Computed values

formula	symmetry	case	functional	remark	result
rhombohedral CoY7I12	R-3, rhombohedral	-	HSE06	-	electronic permittivity 6.15; refractive index 2.48; birefringence 0.180; reflectance below the gap 0.181; electronic polarisability 110 Å³ per formula unit
tetragonal palladous oxide	-	at T = 600 K	r2SCAN	-	lattice thermal conductivity 37 W/(m K); isotopically pure lattice thermal conductivity 40 W/(m K); lattice thermal conductivity in 100 nm grains 23 W/(m K); lattice thermal diffusivity 12 mm²/s; isochoric heat capacity 3.08 MJ/(m³ K); heat capacity weighted anharmonic linewidth percent of frequency 0.82
orthorhombic Ag2SiSe3	Cmc21, orthorhombic	-	HSE06 + SOC	-	undoped carriers of each sign (900 K) 3.2e+15 per cm³
orthorhombic GaLa3O6	Cmc21, orthorhombic	-	r2SCAN	-	electronic permittivity 4.03; ionic permittivity 13.3; refractive index 2.01; birefringence 0.024; reflectance below the gap 0.112; electronic polarisability 18.9 Å³ per formula unit
rhombohedral rubidium iodate	R3m, rhombohedral	-	r2SCAN	signs depend on the cell's orientation	piezoelectric stress coefficient (e15) -0.68 C/m²; piezoelectric stress coefficient (e22) 0.21 C/m²; piezoelectric stress coefficient (e31) -0.48 C/m²; piezoelectric stress coefficient (e33) -0.95 C/m²
orthorhombic Sn2In2CuAgS8	Imm2, orthorhombic	electron carriers	r²SCAN + SOC	The undoped crystal's own electrons and holes change the coefficient by 10 μV/K or more up to 10¹⁸ per cm³ at 900 K, and the second set's often at heavier doping and lower temperature too. Those values hang on the gap, and on giving electrons and holes the same relaxation time. r2SCAN usually makes a gap too narrow. HSE06 gives these bands a gap of 1.38 eV	Seebeck coefficient at 900 K (doping 1e+18 per cm³) -363 μV/K; Seebeck coefficient at 900 K (doping 1e+19 per cm³) -332 μV/K; Seebeck coefficient at 900 K (doping 1e+20 per cm³) -191 μV/K
defect chalcopyrite HgGa2Te4	I-4	electrons	HSE06 + SOC	-	Seebeck coefficient at 600 K (doping 1e+18 per cm³) -490 μV/K; Seebeck coefficient at 600 K (doping 1e+19 per cm³) -298 μV/K; Seebeck coefficient at 600 K (doping 1e+20 per cm³) -136 μV/K; Seebeck coefficient at 600 K (doping 1e+21 per cm³) -49 μV/K
trigonal Hf3C2N	P-3m1, trigonal	-	r2SCAN	-	resistivity at 300 K (a) 8.7 μΩ cm; resistivity at 300 K (c) 15 μΩ cm